First-principles data

formula	method	remark	dissociation energy at 0 K [eV]
gas-phase dissociation Mo(NMe2)3 → Mo(NMe2)2 + NMe2	r2SCAN-D4//ωB97X-D3(BJ)	not checked against measurements	2.96
reaction MgI(OH)(g) → MgI(g) + OH(g)	CCSD(T)//ωB97X-D3(BJ)	not checked against measurements	4.69